When aqueous [RuF(H2O)5]²⁺ (octahedral, doublet) is calculated with ωB97M-V/SMD//B3LYP-D4 with no outer waters, the Wiberg bond order from Ru to F is 0.55, the lowest Wiberg bond order from Ru to water is 0.33 and the highest Wiberg bond order from Ru to water is 0.39.
When the reaction Al(Me-amd)* → Al* + Me-amd* on Rh(111) (Me-amd: N,N'-dimethylacetamidinate) is calculated with RPBE//rev-vdW-DF2 (remark: this method puts whole depositions too far uphill), the reaction energy (each species adsorbed separately) is 1.34 eV.
When an isolated system of one neutral carbon atom and one neutral xenon atom (lowest electronic state found, head-on collision, by centre-of-mass energy) is calculated with scalar-relativistic MP2 (remark: not checked against measurements), the distance of closest approach (at 1000 eV) is 0.4404 Å and the distance of closest approach (at 3000 eV) is 0.2776 Å.
We ran RPBE ΔSCF on r²SCAN+rVV10 geometries on a C atom (in CH3; bonded to 3 H, and to Al of the surface) of the adsorbed product of the step SiMe3* → SiMe2* + Me* (earlier: SiMe3(NMe2) dissociates at its bond to NMe2) on clean (111) surface of aluminum (coverage 0.91 per nm²) (remark: not checked against measurements; the product may have lower forms) and found that its core-level C 1s binding-energy shift (relative to C bonded to 3 H and Si in gaseous SiMe3(NMe2), after adding the adsorbate-free surface's work function) is -2.19 eV.
We ran r²SCAN + T-matrix and Boltzmann transport on the point defect F_{N} in wurtzite GaN in P63mc (neutral, F relaxed off the site, like an interstitial beside a vacancy, 1e20 defects/cm³) (remark: this method missed its lab check; rough, as an atom is too loosely held to be harmonic) and found that its lattice thermal conductivity at 300 K (perpendicular to c) is 75.7 W/(m K) and its lattice thermal conductivity at 300 K (along c) is 76.5 W/(m K).
When an In atom (bonded to 6 O at 2.12 to 2.53 Å) in amorphous In-Zn-O with In:Zn = 5:1 (defect-free, quenched sample 1) is calculated with r²SCAN with semicore states (remark: such values missed their lab check, which had only other elements; a learned potential made the glass), the quadrupole coupling C_Q of ¹¹⁵In is 287 MHz.
When Mo(CO)6 adsorbed on a full inhibitor layer of thiophene (bound by thiophene → C4H4S*; 2.7 per nm²), less one molecule per cell, on bare W(110) (1.48 nm² cell) is calculated with transition-state theory on optB88-vdW//r²SCAN+rVV10 (remark: not checked against measurements; with estimated vibrations), the Arrhenius activation energy of molecular desorption (250 °C) is 0.56 eV, the log10 of the rate constant of molecular desorption in s⁻¹ (150 °C) is 9.7, the log10 of the rate constant of molecular desorption in s⁻¹ (250 °C) is 11.0 and the log10 of the rate constant of molecular desorption in s⁻¹ (350 °C) is 11.9.
When the reaction CH2* → CH* + H* on Ru(0001) is calculated with rev-vdW-DF2 (remark: not checked against measurements), the reaction energy (each species adsorbed separately) is -0.59 eV.
We ran DD-RSH-CAM on the point defect B_{Y} in YAG (Y3Al5O12) in Ia-3d (remark: the host's gap may be too wide) and found that its transition level above valence band (+4/+3) is 0.32 eV, its transition level below conduction band (+4/+3) is 7.77 eV, its transition level above valence band (+3/+1) is 1.26 eV, its transition level below conduction band (+3/+1) is 6.83 eV, its transition level above valence band (+1/0) is 2.49 eV and its transition level below conduction band (+1/0) is 5.60 eV.
We ran r2SCAN on an O atom (bonded to 1 In and 3 Zn; 3.29 Å from the defect) at interstitial H (charge -1; as a hydroxyl; nearest metals Zn at 2.5 Å, Zn at 2.5 Å, In at 2.5 Å, Zn at 2.6 Å and Zn at 2.8 Å) in amorphous In-Zn-O with In:Zn = 1:2 (remark: such values missed their lab check; a learned potential made the glass; metals trap two of the electrons, and in HSE06 such forms are almost never as stable as charge +1) and found that its quadrupole coupling C_Q of ¹⁷O is 1.85 MHz and its field-gradient asymmetry η is 0.28.
When Ti(HCl)Cp(NH)Cl adsorbed on N/Ti-terminated TiN(100) is calculated with rev-vdW-DF2 (remark: this method missed its lab check; some starts fell apart, so it may be short-lived), the formation energy (against Ti(s), CH4(g), HCl(g), NH3(g) and H2(g)) is 3.55 eV.
When the gas-phase reaction InMe2Cl → InMeCl + Me is calculated with CCSD(T)//PBE0-D3(BJ) (remark: not checked against measurements), the bond dissociation enthalpy at 298 K is 260.7 kJ/mol.
We ran rev-vdW-DF2 on the decomposition of the SiO adsorbate to O and Si adatoms on molybdenum (111) and found that its O-Si distance in the transition state (breaking bond) is 2.46 Å, its magnitude of the transition state's imaginary frequency (rigid slab) is 143 cm-1, its net Bader charge on the adsorbate in the transition state is -1.22 e and its zero-point correction to the forward barrier is -0.03 eV.
We ran r²SCAN + T-matrix and Boltzmann transport on the point defect H_{As} in cubic InAs in F-43m (charge +2, H relaxed off the site, like an interstitial beside a vacancy, no free-carrier scattering, 1e20 defects/cm³) (remark: this method missed its lab check on dopants that give free carriers; the defect's scattering is probably a little low; the host's gap nearly or wholly closes in this functional) and found that its lattice thermal conductivity at 300 K (with only the defect's force-constant change) is 8.05 W/(m K).
We ran PBEsol on substitutional C on the O site in the Pt(111)/m-HfO2(010)/Pt(111) metal–insulator–metal stack (1.3 Å from the electrode's outer plane at interface 1, at a site bonded to 2 Hf + 1 Pt, 9.4×10¹³ per cm²) (remark: one site in one model; the defect moves or rebonds away from this site; only its sign was checked against measurements) and found that its shift of the electron barrier (positive if the effective work function rises) is -0.16 eV.
We ran PBE0-D3(BJ)//ωB97X-D3(BJ) on the gas-phase dissociative electron attachment e⁻ + HfCl3(NiPr2) → HfCl2(NiPr2) + Cl⁻ (remark: not checked against measurements) and found that its thermochemical threshold energy at 0 K is 1.81 eV.
When polar orthorhombic (Pca21) Hf0.5Zr0.5O2 with Gd on 3.12% of the cation sites, Sc on 3.12% of the cation sites and compensating vacancies on 1.56% of the O sites (stress-free, one quasi-random Hf15Zr15GdScO63 cell, uniform polarization reversal with the polar and spacer layers swapping roles) is calculated with LDA (remark: not checked against measurements), the energy of the reversed state relative to the start, with the dopants left in place is 13.2 meV per formula unit and the spontaneous polarization (half the charge switched along c) is 51.1 μC/cm².
We ran RPBE//r²SCAN+rVV10 on the removal of one surface atom as ZrF4(g) on initially bare monoclinic ZrO2(-111), after adsorbing 10.5 HF per nm² (1.33 nm² cell) (remark: not checked against measurements; a rebuilt layer, which a real surface needn't reach; an upper bound) and found that its removal energy (at the easiest site found, with any ligands taken from the surface) is 1.48 eV.
We ran PBEsol on layered hexagonal GaN, held flat, with Zr substituted on 12.5% of cation sites and 4.17% of cation sites left vacant for charge compensation (stress-free, one quasi-random Ga40Zr6N48 cell) (remark: not checked against measurements) and found that its energy relative to the wurtzite phase is 289.9 meV per formula unit.
When the asymmetric 21.8° grain boundary (1 -5 3)/(1 -17 5) (Σ21) in CsCl-type IrAl is calculated with r2SCAN, the radius of the largest interstitial hole, to the nearest nucleus is 2.43 Å.
When C on Si's site next to Ti on Si's site in beta-Si3N4 in P63/m (charge 0, Cs symmetry, local vibrational mode: the highest of 2, in a phonon gap) is calculated with HSE06 at r²SCAN's lattice (remark: its lab check passed, but had no case like this; may lie within the host's longitudinal optical band), the harmonic wavenumber is 770 cm-1.
When the reaction CHNH* → CH* + NH* on Al/Ni-terminated NiAl(110) is calculated with rev-vdW-DF2 (remark: this method missed its lab check), the activation barrier from the adsorbed reactant is 0.88 eV.
When the ligand transfer F* + SiHCl(CH3)2 → H* + SiFCl(CH3)2, which hands H to a top Al atom (originally bonded to 2 O and 2 F) on amorphous-phase Al2O3, θ(F) = 7.2 nm⁻² (1.11 nm² cell) is calculated with ωB97M-V//r²SCAN+rVV10 (remark: not checked against measurements; one patch of a glass that a learned potential made; the surface is metastable, as it has a lower form), the adsorption energy before reaction (negative if bound) is -0.92 eV, the reaction energy (from the separated reactants to the separated products) is 0.31 eV, the reaction energy (from the separated reactants to the adsorbed products, before desorption) is -0.33 eV and the desorption energy of the gaseous product is 0.64 eV.
When an H atom (of a hydroxyl; nearest O at 0.977 and 1.90 Å; its O has In at 2.21 Å (which has 6 O), In at 2.25 Å (5 O)) at interstitial H (charge +1; as a hydroxyl; nearest metals Ga at 2.4 Å, In at 2.6 Å, In at 2.7 Å, In at 2.9 Å and In at 3.0 Å) in a-In–Ga–Zn–O with cation ratio In:Ga:Zn = 1:2:1 is calculated with LAK on r²SCAN geometries (remark: such values missed their lab check, which had only other elements; a learned potential made the glass), the quadrupole coupling C_Q of ²H is 0.253 MHz and the field-gradient asymmetry η is 0.07.